Crystal & System & Theory & Remark & Segregation energy from a substitutional site in bulk Ir (negative if bound) (most stable site) [eV] \\
\hline
Th at the Σ7 (321)[-111] symmetric tilt grain boundary in fcc Ir & one solute atom per 0.83 nm² & PBEsol & the same calculation in r2SCAN missed its lab check & -2.19 \\